| crystal | space group | theory | net magnetic moment [μB per atom] |
|---|---|---|---|
| LaRuP | Pnma | BEEF-vdW | 0.0 |